{"formula": "H-decorated V_O near the interface of SiO2 on Si0.75Ge0.25(001) strained to match Si", "case": "z = 1.8 Å into amorphous SiO2, with z = 0 at interface 1", "xc": "HISS", "remark": "one site in one model; its depth differs with its charge; the same calculation in HSE06 missed its lab check", "ε(+1/0) − E_VBM, Si0.75Ge0.25 [eV]": 0.50, "ε(0/-1) − E_VBM, Si0.75Ge0.25 [eV]": 1.12}